Sr$_5$AgO$_6$ (#12), (010)-oriented surface, thickness t = 5.3 Å; r²SCAN+D4; electronic density of states near the Fermi level (within about 0.2 eV): 0.309 states/eV per atom
Zr$_5$Rh$_4$Cu (#123), (110)-oriented surface, thickness t = 9.3 Å; AM05; E$_{vac}$ − E$_F$: 3.26 eV
Y$_4$Ga$_2$Sn$_3$Ge (#8); r²SCAN; ΔH$_f$: -0.70 eV atom⁻¹
Rh$_2$Au$_3$Zn$_4$ (#164), (10$\bar{1}$0)-oriented surface, thickness t = 11.1 Å; GGA-PBEsol; specific surface energy: 1.67 J m⁻²
ZnAl$_2$SnO$_6$ (#146); HSE06; calculated maximum bandgap in the neighbourhood of the Fermi energy: 4.556 eV; calculated electronic gap between occupied and empty levels: 4.556 eV
InPbClI2 (Cmcm); LDA; electron band mass: 0.40 m_0
MgCd3Cu6Ga2 (P3m1); GGA-PBEsol; electronic density of states near the Fermi level (within about 0.4 eV): 0.203 states/eV per atom; excess enthalpy over a mechanical mixture of P63/mmc Mg$_2$Cu$_3$Ga and P63/mmc Cd$_2$Cu$_3$Ga: -9.289 meV/atom
Fr$_5$RbH$_2$Cl$_4$ (#8), pair in the close arrangement; r²SCANh (remark: doubtful: it includes the strain energy of another functional's geometry); pair association energy (negative favors association): -0.021 eV
MgCu$_2$Zn$_4$ (#166), (0001)-oriented surface, thickness t = 12.4 Å; PBEsol+D3(BJ); calculated band gap: 0.00 eV
HgMgZn$_2$Te$_4$ (#6); GGA-PBEsol; mean nearest-neighbour (NN) distance of zinc for a coordination number of 4: 2.638 angstrom; mean nearest-neighbour (NN) distance of magnesium for a coordination number of 4: 2.774 angstrom
Mo$_2$AsS$_2$ (#11), (010)-oriented surface, thickness t = 6.3 Å; GGA-PBEsol; specific surface energy: 1.43 J m⁻²
CoAlSi (#216); r²SCAN; cell parameter a: 5.454 angstrom